DFT results

Crystal & System & Functional & Remark & ΔBE(Ga 2p) relative to the Ga mean in the defect-free film [eV] \\
\hline
non-crystalline InGaZnO$_{4}$ formed by cooling at 270 kelvin per picosecond & Ga atom (with a share of the trapped electrons; neighbours O at 1.84, 1.88 and 1.97 Å; nearest metal Zn at 2.52 Å; 1.47 Å from the defect) at an O vacancy (charge 0; the missing O was bonded to 1 Ga and 2 Zn; nearest metals Ga at 1.5 Å, Zn at 1.7 Å, Zn at 1.9 Å, Ga at 2.7 Å and Ga at 2.7 Å) & r²SCAN ΔSCF & not checked against measurements; a learned potential made the glass; includes a lasting rearrangement of the glass & -0.19 \\